Simulation summary

| formula | space group | functional | E_f [eV per atom] |
|---|---|---|---|
| ZrV3O9 | Cc, monoclinic | r2SCAN+U | -2.67 |
| ZnMn2F6 | P4_2/mnm, tetragonal | r2SCAN+U | -2.83 |